Calculated properties

[r2SCAN+rVV10] previously adsorbate-free (10-10) face of AlN loaded with 1.1 HF per square nanometer, 0.93 nm² cell (remark: from a provisional projection): ICOHP_avg,before of retained Al–N back bonds for surface Al that ends up bonded to 1 added F = -6.41 eV, mean ICOHP of the intact Al–N back bonds after modification, for surface Al bonded to 1 added F = -5.32 eV
[r2SCAN+rVV10] initially bare β-Si3N4(10-10) after 0.8 substitutions per nm², each of 3 O for 2 N, 1.32 nm² cell (remark: a rebuilt layer, which a real surface needn't reach; from a provisional projection): ICOHP_avg,before of retained Si–N back bonds for surface Si that ends up bonded to 1 added O = -7.81 eV, mean ICOHP of the intact Si–N back bonds after modification, for surface Si bonded to 1 added O = -8.08 eV
[r2SCAN+rVV10] cubic-phase TaN (100) surface, bare before adsorption, with 2.6 × 10¹⁴ Cl atoms/cm² adsorbed, 0.77 nm² cell (remark: from a provisional projection; the starting surface has a lower form): ICOHP_avg,before of retained Ta–N back bonds for surface Ta that ends up bonded to 1 added Cl = -4.08 eV, mean ICOHP of the intact Ta–N back bonds after modification, for surface Ta bonded to 1 added Cl = -3.66 eV
[r2SCAN+rVV10] F adsorbed on clean TiN(100), coverage 16.8 nm⁻², 0.71 nm² cell (remark: a rebuilt layer, which a real surface needn't reach; from a provisional projection; the slab may be too thin): ICOHP_avg,before of retained Ti–N back bonds for surface Ti that ends up bonded to 1 added F = -3.36 eV, mean ICOHP of the intact Ti–N back bonds after modification, for surface Ti bonded to 1 added F = -3.37 eV